DFT results

## CuNi4Ta (#216)
r2SCAN meta-GGA results
minimum Ni–Ni interatomic distance: 2.31 angstrom
shortest Ni–Cu bond length: 2.72 angstrom
shortest Ta–Ni bond length: 2.72 angstrom

## Cu2S2Sr (#139)
HSE06 hybrid DFT results
calculated energy band gap: 2.1 eV